crystal & space group & theory & remark & highest Γ-point phonon frequency [cm^-1] \\
\hline
Ca$_{4}$N$_{2}$ClI & R-3m & LDA & without LO-TO splitting & 503 \\